Computed values

[r2SCAN + T-matrix and Boltzmann transport] 3C-silicon carbide, As interstitial defect, +5 charge state, 1 × 10²⁰ defects per cm³, excluding phonon scattering by free carriers (remark: this method missed its lab check on dopants that give free carriers; the defect's scattering is probably a little low; may not be converged in the phonon mesh): κ_lat(200 K) = 278 W/m-K, κ_lat(400 K) = 151 W/m-K, κ_lat(600 K) = 109 W/m-K